{"formula": "trigonal tin titanium sulfide (Sn2TiS6)", "sg": "P-31m", "xc": "DFT-r2SCAN", "conduction-band effective mass [mₑ]": 0.55}
{"formula": "orthorhombic intermetallic SrIrIn", "sg": "Pnma", "xc": "BLYP", "V/N [Å3/atom]": 25.7}